* C₅H₄N₂Se₂ (space group P2₁/m), P = 1.5 GPa: r²SCAN+D3(BJ) lattice constant a 6.546 Å, lattice constant b 5.530 Å, lattice constant c 8.141 Å, density 2.900 g/cm³, mean distance to the nearest neighbour 1.257 Å, shortest distance from Se to its first shell of neighbours 1.842 Å
* Ca₄ZnSe₅ (space group R3̄m): r2SCAN meta-GGA lattice constant a 4.118 Å, lattice constant c 50.35 Å, density 4.182 g/cm³, mean distance to the nearest neighbour 2.891 Å